DFT results

We ran HSE06 ΔSCF on r²SCAN+rVV10 geometries on an Al atom (bonded to 2 C and Cl, and to F of the surface) of intact adsorbed AlMe2Cl on F/a-Al2O3 at 7.2 F atoms nm⁻² (coverage 0.90 per nm²) (remark: its lab check passed, but had no case like this; one small patch, and a learned potential made the glass; the surface is metastable, as it has a lower form; its calibration, in a metal, may not carry over; a bond of the surface opens) and found that its Al 2p3/2 BE (vs. E_vac of the adsorbate-free surface, one-point calibration to experiment) is 80.07 eV.